Simulation summary

Q: What does r2SCAN give for Ti5Si2Sb2 (Cmce)?
A: The second-order elastic constant C11 is 210 GPa, the second-order elastic constant C12 is 86.6 GPa, the second-order elastic constant C13 is 75.4 GPa, the second-order elastic constant C22 is 232 GPa, the second-order elastic constant C23 is 51.2 GPa and the second-order elastic constant C33 is 232 GPa.

Q: What does r2SCAN give for Ag5Pd4 (I4/mmm, tetragonal)?
A: The heat of formation is -0.07 eV atom⁻¹.